Calculated properties

glassy InGaZnO4, O atom (neighbours Ga at 1.91 Å (which has 5 O), Zn at 1.99 Å (4 O), In at 2.01 Å (5 O)), defect-free, melt-quenched sample 2, broadened by 1 eV, energy scale aligned to the experimental peak of ZnO / LAK with a full core hole on r2SCAN geometries (remark: such values missed their lab check; a learned potential made the glass) / O K-edge absorption threshold (taken at a cross-section of 0.25 Mb): 531.17 eV / E_centroid (O K-edge XAS, 528–548 eV): 538.36 eV / O K-edge NEXAFS peak position (1st of 4): 534.6 eV / energy of the 2nd of 4 peaks in the O K-edge XANES: 535.8 eV / position of the 3rd of 4 oxygen K-edge X-ray absorption peaks: 540.8 eV / O K-edge NEXAFS peak position (4th of 4): 543.1 eV